compound	space group	case	theory	frequency of the lowest Γ-point optical mode (negative values denote imaginary frequencies) [cm-1]
RuNiSi2 (ruthenium nickel silicide)	P2_1	-0.8% isotropic strain within the (100) plane	PET-OMat-S (machine-learned potential)	134.7
cadmium silicon phosphide	I-42d	fixed CdSiAs2 cell	DFT-PBEsol	68.99